According to DFT (r2SCAN), a Li interstitial defect complexed with Si-site Hf in low quartz (SiO₂) (remark: the host may rearrange around Hf_Si–Li_i(-1)) has a transition level above valence band (+1/-1) of 5.35 eV. At the r²SCAN with HSE06 band edges level, Cr on Pd's site in BaPd(PO4)2 [C2/m] (in equilibrium with the phases into which the crystal would decompose) (remark: further charges may be stable) shows a formation energy with Fermi level at valence band top (charge +2) of -0.90 eV, a formation energy with Fermi level at valence band top (charge +1) of -0.95 eV, a formation energy with Fermi level at valence band top (charge 0) of -0.05 eV and a formation energy with Fermi level at valence band top (charge -1) of 1.86 eV. According to r²SCAN on a learned potential's paths, interstitial Ag (Agᵢ) diffusion in stannite-type Ag₂FeSnS₄ (ion charge: 1, path: the easiest) has a migration barrier of 0.04 eV. According to r²SCAN+rVV10 with HSE06 band edges, a H interstitial defect in MgInAlTe₄ [I4̄, no. 82] (Δμ at the growth limit of lowest defect ΔH_f) has a formation energy with Fermi level at valence band top (charge +1) of 0.62 eV and a formation energy with Fermi level at valence band top (charge -1) of 2.94 eV. At the r²SCAN+rVV10 with HSE06 band edges level, a Te vacancy in Te₄O₉ [R3̄, no. 148] (18f (0.02, 0.28, 0.58), at equilibrium with the competing phases the host would decompose into) (remark: further charges may be stable) shows a formation energy with Fermi level at valence band top (charge -2) of 8.94 eV, a formation energy with Fermi level at valence band top (charge -3) of 11.31 eV and a formation energy with Fermi level at valence band top (charge -4) of 13.33 eV. According to hybrid DFT (HSE06), Al-site Mn in Al₂SbAs [P4̄m2, no. 115] (remark: further charges may be stable) has a zero phonon line (electron capture at charge 0) of 0.86 eV, a relaxation energy (electron capture at charge 0) of 0.18 eV, a mean phonon energy (electron capture at charge 0) of 35 meV, a lower bound on the Huang Rhys factor (electron capture at charge 0) of 5.0, a classical barrier to nonradiative capture (electron capture at charge 0) of 0.66 eV and an emission peak if radiative (electron capture at charge 0) of 0.68 eV. According to hybrid DFT (HSE06), O-site N in HfSnO₄ [Cmmm, no. 65] (crystallographic site 4i, (x, y, z) = (0, 0.31, 0)) (remark: further charges may be stable) has a transition level above valence band (0/-1) of 2.33 eV and a transition level below conduction band (0/-1) of 1.78 eV. According to r²SCAN+rVV10, a random alloy of GeSeS [Fdd2] has a mixing energy of 3.4 meV/atom, an interaction parameter of 0.020 eV per shared site, a density of 3.73 g/cm³ and a volume above Vegard's law of 0.2 %. According to DFT (r2SCAN), the (112) surface plane of Sc₃NiC₄ [Immm, no. 71] (C-terminated, with Sc beneath) has a surface energy of 1.57 J/m². According to hybrid DFT (HSE06), the random-alloy phase of Cu₂ZnSn₀.₂₅Ge₀.₇₅S₄ [Pmn2₁, no. 31] has a gaps to the conduction edge at other points (near k = (0, 0, 0.34)) of 1.98 eV. According to PBE0, Hf-site Lu complexed with Hf-site La in monoclinic HfO₂ (remark: the host may rearrange around La_Hf–Lu_Hf(0)) has a transition level above valence band (0/-2) of 1.55 eV. At the r²SCAN+U level, the (01-12) surface of MnSiF6 [R-3] (ending in F over 2 F) shows a moment within spheres of topmost atoms (Mn) of 4.23 μB. According to DFT (r2SCAN), the (001) surface plane of HfTiPd₂Cu₂In₂ [P4̄m2, no. 115] (TiIn-terminated, with PdCu beneath) has a work function of 4.20 eV. At the DFT (r2SCAN) level, the (010) surface plane of Zr₃PbO [Cmcm, no. 63] (terminated by half a layer of Pb, with 2 Zr beneath) shows an outer atoms move out from slab middle (Pb) of 0.13 Å. At the DFT (r2SCAN) level, a neutral Gd vacancy in GdLuO₃ [Pnma, no. 62] (Gd-rich growth conditions) (remark: Another defect let the crystal relax to a form that is 4 meV per atom lower, so the crystal is unstable at 0 K, and these numbers are for the undistorted form) shows a formation energy of 11.77 eV. According to r²SCAN with HSE06 band edges, Y on Ca's site in Ca3N2 [R-3c] (remark: further charges may be stable) has a transition level above valence band (+1/0) of 1.70 eV and a transition level below conduction band (+1/0) of 0.02 eV.